rev-vdW-DF2 run on Sb4Se3Te3 [C2/m] finished: lattice constant a = 19.81 Å, lattice constant b = 4.190 Å, lattice constant c = 7.261 Å, β of the conventional cell = 96.62 °
LDA run on brucite H2MgO2 [P-3m1], neutral H vacancy, 45-atom cell finished: net spin moment of the cell = 1 μB, largest spin moment on one atom = 0.605 μB
PBE run on LuGaO3 [R3c] finished: volume = 11.7 Å³ per atom
PBE run on Zn₂SSe [P3m1] finished: calculated smallest direct gap = 1.384 eV